Within r2SCAN+rVV10, Mg2BeTeSe2 in Imm2 is found to have a magnetic moment of 0.0 μB/atom.

Within DFT-HSE06, ordered Cd₀.₅Zn₀.₅Te₀.₅S₀.₅ in P3m1, no. 156 is found to have a magnetic moment of 0.0 μB/atom.

Within DFT-r2SCAN, Cu₂FeInSe₄ in P4̄m2, no. 115 is found to have a magnetic moment of 0.0 μB/atom.

Within DFT-r2SCAN, Ir2Ga3 in P-3m1 is found to have a magnetic moment of 0.0 μB/atom.

Within DFT-r2SCAN, cubic perovskite KOsO₃ is found to have a magnetic moment of 0.0 μB/atom.

monoclinic AlNbO4 in C2/m was studied in DFT-r2SCAN, where its magnetic moment equals 0.0 μB/atom.

Within r2SCAN+rVV10, YTc2Si in Cmcm is found to have a magnetic moment of 0.0 μB/atom.

Within HSE06+D3, NaAlSn₃ in Pnma, no. 62 is found to have a magnetic moment of 0.0 μB/atom.

Within DFT-r2SCAN, Zr₄Zn in I4/mmm, no. 139 is found to have a magnetic moment of 0.0 μB/atom.

MgGeTe₂ in P3m1, no. 156 was studied in r2SCANh, where its magnetic moment equals 0.0 μB/atom.

SnS in P4/nmm was studied in optB86b-vdW, where its magnetic moment equals 0.0 μB/atom.

Within r2SCAN+rVV10, α-V₂O₅ is found to have a magnetic moment of 0.0 μB/atom.

Zr₁₁N₁₂ in P3̄m1, no. 164 was studied in DFT-r2SCAN, where its magnetic moment equals 0.0 μB/atom.

Within DFT-r2SCAN, CuGa in R3, no. 146 is found to have a magnetic moment of 0.0 μB/atom.

Within DFT-r2SCAN, Ba₇Cd₂Zn₄Hf₄O₂₁ in C2/m, no. 12 is found to have a magnetic moment of 0.0 μB/atom.

ordered WTe₀.₅Se₁.₅ in P3m1, no. 156 was studied in r2SCAN+rVV10, where its magnetic moment equals 0.0 μB/atom.

Within DFT-r2SCAN, Bi₂Mg₄O₉ in P3̄c1, no. 165 is found to have a magnetic moment of 0.0 μB/atom.

Y₄MgAg₃ in Im3̄m, no. 229 was studied in DFT-PBEsol, where its magnetic moment equals 0.0 μB/atom.

Sc5B4N3 in P-3m1 was studied in DFT-r2SCAN, where its magnetic moment equals 0.0 μB/atom.

Within DFT-r2SCAN, chalcopyrite CuAlS₂ is found to have a magnetic moment of 0.0 μB/atom.

Within DFT-r2SCAN, double perovskite Ba₂ScNbO₆ is found to have a magnetic moment of 0.0 μB/atom.

Within DFT-r2SCAN, SrVO₃ in C222₁, no. 20 is found to have a magnetic moment of 0.2 μB/atom.

Within DFT-HSE06, Cu₂Ti₃Nb₂O₁₂ in P2₁/c, no. 14 is found to have a magnetic moment of 0.0 μB/atom.

Within DFT-r2SCAN, CaY₅P₂S₄ in C2/m, no. 12 is found to have a magnetic moment of 0.0 μB/atom.